Calculated properties

Q: What does GGA-PBEsol give for ordered Mg0.2Zn0.8Se (I-4)?
A: The bulk elastic modulus is 61 GPa.

Task: estimate the r2SCAN+rVV10 result for CaCl6CsMn (100) (C2) (13.8 Å thick) (remark: doubtful: it includes the strain energy of another functional's geometry).
Answer: surface energy γ 0.2 J/m²